DFT results

| formula | space group | case | functional | remark | result |
|---|---|---|---|---|---|
| potassium vanadium chloride KV2Cl6 | P-31m | - | PBEsol | - | formation energy -1.5 eV/atom |
| Zr3GeO8 | P-43m | - | HSE06 | - | density 6.117 g/cm³; mean distance to the nearest neighbour 1.955 Å; lattice constant a 5.049 Å; mean distance from Ge to its 6 nearest neighbours 2.063 Å; mean distance from Zr to its 6 nearest neighbours 2.172 Å |
| (110) intermetallic LaYRhCu surface | F-43m | 9.9 Å film | r²SCAN+SOC | - | work function 2.7 eV |
| SnSi7C8 | Fmm2 | - | HSE06 | doubtful: it includes the strain energy of another functional's geometry | formation energy -0.1 eV/atom |
| Ga2B3N5 | Cm | neutral N vacancy (V_{N}) (site 5 of 5), 30-atom cell | r2SCAN | - | net spin moment of the cell 0.999 μB; largest spin moment on one atom 0.158 μB |
| hafnium titanium tin sulfide HfTiSnS6 | Cm | neutral S vacancy (V_{S}) (next to 1 Sn and 2 Ti), 27-atom cell, from the pure elements | HSE06+D3(BJ) | doubtful: it includes the strain energy of another functional's geometry | formation energy 2.4 eV |
| (110) Hg2SSe surface | I-42d | 10.6 Å film | LDA | - | electron affinity 5.1 eV |
| intermetallic MnFe2Pt | I4/mmm | - | r2SCAN | not the ground state | magnetic moment 2.4 μB/atom |
| CsRbHg3Sn2S8 | P1 | - | r²SCAN+D3(BJ)-ATM | - | volume 29 Å³/atom |
| (001) Zr5C4N surface | Immm | 16.4 Å film | r2SCAN | - | surface energy 3.5 J/m2 |
| Rb2Cd2OSe2 | C2/m | neutral O vacancy, 28-atom cell | CAM-B3LYP | - | calculated widest gap near the Fermi level 4.873 eV; calculated gap between filled and empty levels 4.873 eV |
| scandium hafnium tantalum oxide ScHfTaO6 | P42nm | (100) surface, 7.2 Å film | LDA | - | electron affinity 4.5 eV |
| CoPt5 | P4/mmm | - | LDA | - | magnetic moment 0.4 μB/atom |
| (110) intermetallic Pt5Cu surface | C2/m | 8.0 Å film | HSE06 | - | calculated band gap 0.0 eV |
| In4AlP2Sb3 | P1 | neutral Sb vacancy (site 3 of 3), 30-atom cell | PBEsol+D3(BJ) | - | calculated gap between filled and empty levels 0.000 eV |
| intermetallic ScCuGa2 | P4/mmm | W at the Sc position (W_{Sc}), 1 in 8 | PBEsol | - | density of states within about 0.4 eV of the Fermi level 0.443 states/eV per atom |
| GaAlPSb | Cm | (010) surface, 6.1 Å film | HISS | - | calculated band gap 1.3 eV |
| magnesium yttrium palladium phosphide MgYPd5P2 | P4/mmm | - | HSE06 | doubtful: it includes the strain energy of another functional's geometry | formation energy -1.1 eV/atom |
| Ga5P2As2Sb | C2 | - | PBEsol+D3(BJ) | - | hole mass (harmonic mean over directions) 0.136 m_e |
| (110) Pb2SSe surface | P4/nmm | 12.3 Å film | r²SCAN+SOC | - | electron affinity 3.5 eV |
| (100) intermetallic InGa3 surface | I4/mmm | 10.2 Å film | optB88-vdW | - | work function 4.1 eV |
| potassium thallium chloride KTlCl2 | R3m | Ba at the K position (Ba_{K}), 1 in 7 | HSE06 | - | calculated widest gap near the Fermi level 3.266 eV; calculated gap between filled and empty levels 0.973 eV; net spin moment of the cell 1 μB; largest spin moment on one atom 0.123 μB |
| (110) barium pyrovanadate surface | C2/m | 18.5 Å film | LDA | - | electron affinity 2.6 eV |
| (100) intermetallic CaHf2Ir2 surface | I4/mmm | 8.8 Å film | optB86b-vdW | - | density of states within about 0.2 eV of the Fermi level 0.840 states/eV per atom |